Computed values

r²SCAN+rVV10 predicts that a Fe(110)/ZnF$_{2}$(100) stack, fit 2 has a shortest interfacial contact distance of 2.03 Å and a dipole-induced potential shift at the interface of -0.681 eV.

r²SCAN+rVV10 predicts that a Ta$_{3}$Al$_{2}$C(100)/In$_{2}$O$_{3}$(100) stack has a shortest interfacial contact distance of 1.77 Å.

r²SCAN+rVV10 predicts that I41md NbAs(001) on P42/mnm ZnSb2O6(100) has a shortest interfacial contact distance of 1.86 Å and a dipole-induced potential shift at the interface of -1.64 eV.

r²SCAN+rVV10 gives R-3c GaF3(01-12) on P3121 AlPO4(10-10), fit 2 a shortest interfacial contact distance of 1.73 Å.

r²SCAN+rVV10 gives a TaAs$_{2}$(10$\bar{1}$)/hexagonal CuI(10$\bar{1}$0) stack a shortest interfacial contact distance of 2.36 Å and a dipole-induced potential shift at the interface of 0.225 eV.

r²SCAN+rVV10 predicts that a Bi(01$\bar{1}$2)/SnO$_{2}$(110) stack has a shortest interfacial contact distance of 2.23 Å and a dipole-induced potential shift at the interface of -2.01 eV.

r²SCAN+rVV10 predicts that a FeRh(110)/ZnTe(110) stack has a shortest interfacial contact distance of 2.53 Å and a dipole-induced potential shift at the interface of 0.471 eV.

r²SCAN+rVV10 gives Pbam Y4C5(010) on Fm-3m Li2Se(111) a shortest interfacial contact distance of 2.08 Å and a dipole-induced potential shift at the interface of 0.274 eV.

r²SCAN+rVV10 gives Fm-3m Pt(111) on P63mc ZnS(0001)A [4H polytype] a shortest interfacial contact distance of 2.20 Å and a dipole-induced potential shift at the interface of -0.0434 eV.

r²SCAN+rVV10 predicts that a cubic La(100)/KMgF$_{3}$(100) stack has a shortest interfacial contact distance of 2.79 Å and a dipole-induced potential shift at the interface of 1.20 eV.

r²SCAN+rVV10 gives a PdTe$_{2}$(0001)/hexagonal CdS(10$\bar{1}$0) stack a shortest interfacial contact distance of 3.00 Å and a dipole-induced potential shift at the interface of -0.563 eV.

r²SCAN+rVV10 gives a CrB(111)/BeS(100) stack, fit 2 a shortest interfacial contact distance of 1.85 Å and a dipole-induced potential shift at the interface of 0.532 eV.